Simulation summary

near-interface C adatom dangling bond over second-layer C, 3 × Si back bonds, SiO2 on polar 4H-SiC, 0.5 Å into the amorphous SiO2 from interface 1, the Si face, (0001), of 4H-SiC against SiO2, total charge +1, reaction: among the atoms of C-H + H on an anion, a step that breaks C-H and C-H and forms C-C, Si-C and H-H
functional: HSE06
remark: one path at one site in one model; a more direct path may be much lower; more than one step, with one saddle converged; this method missed its lab check
transition-state energy relative to the neutral dangling bond, gas-phase H2 and a hole at the 4H-SiC valence-band maximum: -1.49 eV